YAlN$_{2}$ (C2/m, no. 12), on the lattice of YScN2 by DFT-PBEsol → m$_{e}$* 0.40 m_e
Ag$_{2}$ZnGeSSe$_{3}$ (Cm, no. 8) by LMBJ → m$_{e}$* 0.20 m_e
Mg$_{4}$SSe$_{3}$ (Amm2, no. 38) by DFT-HSE06 → m$_{e}$* 0.23 m_e
BaSr$_{3}$S$_{4}$ (P4/mmm, no. 123) by AM05 (remark: doubtful) → m$_{e}$* 0.41 m_e
IrNbPb<sub>2</sub>O<sub>6</sub> (Fm-3m, no. 225), on the lattice of Ba2NbIrO6 by DFT-HSE06 → m$_{e}$* 0.29 m_e
CH$_{7}$N$_{7}$O$_{4}$ (Pc, no. 7), +1.2% biaxial strain in the (001) plane by r2SCAN+D3(BJ) (remark: doubtful) → m$_{e}$* 7.15 m_e
K$_{2}$TeO$_{2}$F$_{4}$ (I4/m, no. 87), on the lattice of Rb2TeO2F4 by DFT-r2SCAN → m$_{e}$* 0.93 m_e
C$_{16}$H$_{10}$ZnN$_{4}$O$_{2}$ (P$\bar{1}$, no. 2) by LAK (remark: doubtful) → m$_{e}$* 5.84 m_e
Sr$_{2}$Cu$_{2}$CdO$_{2}$Se$_{2}$ (I4/mmm, no. 139) by GAM → m$_{e}$* 0.11 m_e
C6H2F4O2 (P21/c), +3% biaxial strain in the (010) plane by r2SCAN+D3(BJ) → m$_{e}$* 0.62 m_e
Y$_{2}$ScBiS$_{6}$ (C2/m, no. 12) by DFT-r2SCAN → m$_{e}$* 0.38 m_e
Cu$_{4}$CdHgI$_{8}$ (Amm2, no. 38) by GFN1-xTB (tight binding) → m$_{e}$* 0.31 m_e
GeSb$_{2}$Te$_{4}$, 2D sheet, +2% uniaxial strain along a shortest lattice vector by DFT-r2SCAN → m$_{e}$* 0.12 m_e
Pb$_{3}$AsO$_{4}$F$_{3}$ (P1, no. 1) by DFT-PBEsol → m$_{e}$* 1.22 m_e
NaCaPbNbO$_{6}$ (F$\bar{4}$3m, no. 216) by DFT-PBEsol → m$_{e}$* 0.30 m_e
PbZnS$_{2}$O$_{8}$ (P$\bar{3}$, no. 147) by TASK → m$_{e}$* 0.98 m_e
C4H10N2O2 (Pnma), +1.6% biaxial strain in the (100) plane, other dimensions held by r2SCAN+D3(BJ) → m$_{e}$* 2.39 m_e
FrKNaSb (P-3m1) by DFT-PBEsol → m$_{e}$* 0.10 m_e
YSeF (P6$_{3}$/mmc, no. 194), on the lattice of YSF by DFT-r2SCAN → m$_{e}$* 0.57 m_e
RbBrF (I4/mmm) by TPSS → m$_{e}$* 1.21 m_e
C4H4GaI3N2 (P-1) by rVV10 (remark: doubtful) → m$_{e}$* 5.11 m_e
ScAlPAs (Cm) by DFT-r2SCAN → m$_{e}$* 0.38 m_e
Na$_{2}$Pt$_{3}$O$_{4}$ (Immm, no. 71) by AM05 (remark: doubtful) → m$_{e}$* 1.58 m_e
Ca$_{8}$Te$_{3}$SeF$_{8}$ (C2/m, no. 12) by DFT-r2SCAN (remark: doubtful) → m$_{e}$* 1.23 m_e
Ba$_{2}$Mg$_{2}$Sb$_{3}$ (C2/m, no. 12), +1% uniaxial strain along [001] by DFT-PBEsol (remark: doubtful: the gap is so narrow that the bands may be inverted) → m$_{e}$* 0.39 m_e
C$_{4}$Si (R3m, no. 160), +2.4% uniaxial strain along [0001] by DFT-r2SCAN → m$_{e}$* 0.43 m_e
In$_{2}$Al$_{5}$P$_{6}$As (R3m, no. 160) by rMS-RPBEl → m$_{e}$* 0.35 m_e
Cd$_{3}$Mg$_{3}$S$_{2}$Se$_{4}$ (P3m1, no. 156), -2% uniaxial strain along [11-20] by DFT-PBEsol → m$_{e}$* 0.15 m_e
Mg$_{2}$SiO$_{4}$ (P$\bar{3}$m1, no. 164) by MS2 → m$_{e}$* 0.40 m_e
Ag2ZnSiSSe3 (Cm) by DFT (LDA) → m$_{e}$* 0.10 m_e
BaCa$_{3}$Ge$_{4}$O$_{12}$ (Pm, no. 6) by DFT-PBEsol → m$_{e}$* 0.47 m_e
CaHfPb2O6 (P4mm) by DFT-r2SCAN → m$_{e}$* 0.28 m_e